At the rev-vdW-DF2 level, MoO2Cl2 adsorbed on the Ru(0001)(2×2)-O surface with O in hcp hollows at 1/4 ML (adsorbed as the whole molecule, 0.99 per square nanometre) (remark: at best metastable, as a reacted form is lower in r2SCAN+rVV10) shows a closest bonding distance of adsorbate Mo to surface O of 1.99 angstrom.
At the r²SCAN+rVV10 level, MoO2Cl2 on an a-HfO2 surface with an OH density of 6.7 nm⁻² (adsorbed as the whole molecule, 0.84 per square nanometre) (remark: one small patch, and a learned potential made the glass) shows a closest bonding distance of adsorbate Mo to surface O of 2.07 angstrom, a closest bonding distance of adsorbate O to surface Hf of 2.21 angstrom, an O-H(surf)···O hydrogen bond length (shortest, H···O) of 1.99 angstrom, a largest Mo-Cl bond length change upon adsorption of 0.212 angstrom and a largest Mo-O bond length change upon adsorption of 0.077 angstrom.